Computed values

[DFT-PBEsol] C2Hf5N3 [C2/m], B_N (site 1 of 2), 1 out of 9 (remark: doubtful: it includes the strain energy of another functional's geometry): substitution energy = 2.92 eV
[MACE-MPA-0+D3(BJ) (machine-learned potential)] O4PSb [P21/m], Sn_P, 1 out of 4: substitution energy = 4.40 eV
[PET-OMat-S (machine-learned potential)] Si8TaW3 [Cmmm], Al_Si (next to 5 Si, 1 Ta and 4 W), 1 out of 24: substitution energy = 0.25 eV
[r2SCAN+SOC] WN [P63/mmc], Nb substituting for W (site 2 of 2), 1 in 16 (remark: doubtful: it includes the strain energy of another functional's geometry): substitution energy = -2.30 eV
[PET-OMat-S (machine-learned potential)] Hf2Zr3S10, Cl substituting for S (site 2 of 5) in a sheet, 1 in 20: substitution energy = -0.66 eV
[MACE-MPA-0 (machine-learned potential)] S6TaTe2W3 [P3m1], I_Te (9-fold site), 1 out of 6 (remark: doubtful: it includes the strain energy of another functional's geometry): substitution energy = 0.41 eV
[MACE-MPA-0 (machine-learned potential)] As4Si3 [P31c], Ga_Si (site 2 of 2), 1 out of 12: substitution energy = -0.42 eV
[AM05] Sn2GeSi [P3m1], Sb substituting for Si (next to 4 Sn), 1 in 8 (remark: doubtful: it includes the strain energy of another functional's geometry): substitution energy = 0.28 eV
[DFT (LDA)] Si, P_Si, 1 out of 32 (remark: doubtful: it includes the strain energy of another functional's geometry): substitution energy = 0.09 eV
[PET-OMat-S (machine-learned potential)] Mo3S6Se2Ta [Pm], Cl_S (site 2 of 6), 1 out of 12 (remark: doubtful: it includes the strain energy of another functional's geometry): substitution energy = -0.46 eV
[DFT-PBE] cinnabar-type CdTe [P3121], Br_Te, 1 out of 12 (remark: doubtful): substitution energy = -0.03 eV
[WC] fcc La, Y_La, 1 out of 27 (remark: doubtful: it includes the strain energy of another functional's geometry): substitution energy = 0.32 eV
[r2SCAN+rVV10] ScAl3O6 [R3], N substituting for O (site 1 of 2), 1 in 24 (remark: doubtful: it includes the strain energy of another functional's geometry): substitution energy = 5.40 eV
[PET-MAD-S 1.6 (machine-learned potential)] WMoO2S2 [P-6m2], Sb substituting for Mo, under -1% of biaxial strain in the (0001) plane (on the ordered crystal's own axes), 1 in 4 (remark: doubtful: it includes the strain energy of another functional's geometry): substitution energy = 5.17 eV
[PET-MAD-S 1.6 (machine-learned potential)] Ge4SeSn3Te6 [Cm], Al_Ge (site 1 of 4), 1 out of 12: substitution energy = -0.50 eV
[WC] Ba2Cu2LaO8Ta [P4/mmm], N_O (2-fold site), 1 out of 16 (remark: doubtful: it includes the strain energy of another functional's geometry): substitution energy = 4.58 eV
[DFT-PBE] AlBaHSi [P3m1], Ti_Al, +0.5% biaxial strain in the (0001) plane (indexed on the ordered cell), 1 in 9 (remark: doubtful): substitution energy = 1.04 eV
[r2SCAN+D3(BJ)] S3Se5Sn4 [Pm], As_S (site 1 of 3), 1 out of 6 (remark: doubtful): substitution energy = 1.83 eV
[DFT-PBEsol] 6H-CSi, Al_Si (site 1 of 3), 1 out of 24 (remark: doubtful): substitution energy = 1.80 eV
[PET-OMAD-S (machine-learned potential)] Hf2O8TiZr [I-42m], La_Zr, 1 out of 4: substitution energy = 4.77 eV
[SevenNet-0 (machine-learned potential)] AlN4Sc3 [Pmmm], O_N (site 2 of 3), biaxially strained by +0.75% in the (100) plane ({110} in cubic notation), substituted fraction 1/16: substitution energy = -3.27 eV
[DFT-PBE] GaSe, As_Se in a sheet, 1 out of 18: substitution energy = 1.65 eV
[DFT (LDA)] HgS4Zn3 [Pm], Sb_S (site 3 of 4), +2% biaxial strain in the (010) plane ({11-20} of the parent hexagonal lattice), 1 in 16 substituted (remark: doubtful: it includes the strain energy of another functional's geometry): substitution energy = 2.85 eV
[DFT-PBE] Sn3GeO8 [C2/m], Sb substituting for Sn (site 1 of 2), 1 in 12 (remark: doubtful: it includes the strain energy of another functional's geometry): substitution energy = 1.41 eV
[DFT-PBE] FePdSi2Zr [I-4m2], Na_Zr, 1 out of 5: substitution energy = 2.25 eV
[PET-OMAD-S (machine-learned potential)] Ba2NbO6Ti [P4/mmm], Sn_Ti, 1 out of 4: substitution energy = 4.91 eV
[MACE-MPA-0 (machine-learned potential)] GeSi7 [Amm2], Ga_Ge, 1 out of 4: substitution energy = 0.31 eV
[DFT-PBE] BiISe [Pnma], Sb_Bi, 1 out of 8: substitution energy = 0.29 eV
[DFT (r2SCAN)] Sn2CGe [P3m1], Bi substituting for Ge, 1 in 9 (remark: doubtful: it includes the strain energy of another functional's geometry): substitution energy = 1.36 eV
[DFT-PBE] LaRu2Si2 [I4/mmm], Ge_Si, 1 out of 10 (remark: doubtful: it includes the strain energy of another functional's geometry): substitution energy = 0.57 eV
[DFT-PBE] Al2H3O9P3 [P63/m], N_O (2-fold site), 1 out of 18: substitution energy = 5.21 eV
[DFT-PBE] NiAl [R-3m], Co substituting for Ni, 1 in 16: substitution energy = 0.40 eV